Calculated properties

Formula & Symmetry & System & Functional & Result \\
\hline
(0001) rhombohedral Ba$_4$HfO$_{12}$Ru$_3$ surface & R$\bar{3}$m & outermost layer 3 O, subsurface Ba and Ru, from the bulk band edges & HSE06 & electron affinity 4.03 eV \\
hexagonal Be$_3$F$_9$RbZn & P$\bar{6}$c2 & F-site vacancy, Wyckoff position 12l (0.08, 0.42, 0.12), growth limit with the lowest defect formation energy & r2SCAN with HSE06 band edges & formation energy in the +1 charge state with the Fermi level at the valence band maximum -3.68 eV; formation energy in the 0 charge state with the Fermi level at the valence band maximum 2.64 eV; formation energy in the -1 charge state with the Fermi level at the valence band maximum 9.12 eV \\